{"compound": "rhombohedral barium titanium oxide", "space_group": "R3m, No. 160", "system": "Si_Ti", "method": "HSE06", "remark": "this charge state isn't settled", "nearest-neighbour Si–O distance, charge state +2 [Å]": 1.66, "Si off-site displacement, q = +2 [Å]": 0.38, "nearest-neighbour Si–O distance, charge state 0 [Å]": 1.64, "Si off-site displacement, q = 0 [Å]": 0.72}